First-principles data

## AlN, interstitial sodium atom, chemical potentials referenced to the elemental phases
HSE06 results
remark: a lower state may be missing; not checked against measurements
defect formation enthalpy with the Fermi energy at midgap: 4.80 eV
favored charge state for the Fermi level at the gap center: 1 e
defect formation energy at the valence band maximum (q = +1): 2.00 eV

## ZnMe2 adsorbed on fluorinated bixbyite In2O3(111), with 10.1 F per nm², coverage 0.56 per nm², reacted: split into ZnCH3 (on F) and CH3 (on O), 1 Zn-C bond opened
rev-vdW-DF2//r²SCAN+rVV10 results
remark: not checked against measurements; electrons probably enter the slab's conduction band, so it's sensitive to the cell and method; one of several forms of this termination; other products may be lower
reactive chemisorption energy, gas-phase reference (negative = exothermic): -2.19 eV